First-principles data

## rhombohedral Ti8PbSi3N4 (R-3m, No. 166)
hybrid DFT (HSE06) results
remark: doubtful: the cell and its end members may not have kept one structure
ΔH_mix relative to Ti2PbN (R-3m) and Ti2SiN (R-3m): 37.83 meV atom⁻¹

## rhombohedral Ti8Pb3SiN4 (R-3m, No. 166)
BEEF-vdW results
remark: doubtful: it includes the strain energy of another functional's geometry
ΔH_mix relative to Ti2PbN (R-3m) and Ti2SiN (R-3m): 37.69 meV atom⁻¹